Calculated properties

Within MACE-MPA-0 (machine-learned potential), Ti8Pb3SiN4 [R-3m, rhombohedral] is found to have an average volume per atom of 14.6 A^3/atom.
Within r2SCAN+SOC, aluminum-site beryllium (site 1 of 2) in D022 tantalum trialuminide (1 in 27) is found to have a D(E) averaged from about 0.4 eV below to about 0.4 eV above EF of 0.188 states/eV per atom.
Within DFT (PBEsol), rhodium-site silver in ScHfIrRh [F-43m, cubic] (1 in 8) is found to have a D(E) averaged from about 0.4 eV below to about 0.4 eV above EF of 0.614 states/eV per atom.
CaBi2O4 [R-3m, rhombohedral] was studied in DFT (LDA), where its lowest optical phonon frequency at Γ (imaginary shown as negative) equals 42.37 cm^-1.